formula  space group  case  method  remark  result
ordered Cd₀.₅Zn₀.₅O  P3m1  V(Cd) (q = 0), 36 atoms per supercell  DFT (PBEsol)  doubtful: the moment doesn't fit the electron count, so bands are partly filled on this k-mesh  net spin magnetization integrated over the cell 1.777 μB; max. atomic spin moment m_s 0.243 μB
CdO  P42/mnm  -  PBEsol+D3  -  calculated highest occupied to lowest unoccupied eigenvalue gap 0.000 eV
WTiCS  P-6m2  Br(S) (next to 6 W), 1 of 8 replaced  DFT (PBEsol)  -  electronic density of states near the Fermi level (within about 0.4 eV) 0.442 states/eV per atom
Zn4S3Se  P3m1  neutral S vacancy (site 3 of 3), 32-atom cell, from the pure elements  r2SCAN+rVV10  -  energy of formation 4.32 eV
Al₂Nb₃Hf₃C₄  P-3m1  N(C) (next to 6 Nb), 1 of 12 replaced  PET-MAD-S 1.6 (machine-learned potential)  -  substitution energy E_sub -0.78 eV
LiMg14Zr  Amm2  neutral Mg vacancy (site 2 of 7), 32-atom cell  DFT (r2SCAN)  -  electronic density of states near the Fermi level (within about 0.4 eV) 0.459 states/eV per atom
Pt₂NbSi₃  Pmc2₁  Nb(Pt) (q = 0) (5-fold site), 24 atoms per supercell, pure elements as reference  DFT (PBEsol)  doubtful: it includes the strain energy of another functional's geometry  energy of formation 2.39 eV
SnSrN₂  P4/nmm  -  DFT (PBE)  -  cell parameter a 4.020 Å; length of lattice vector c 8.488 Å; volumetric mass density 5.672 g/cc; mean nearest-neighbour distance 2.192 Å; separation of the closest pair of atoms 2.053 Å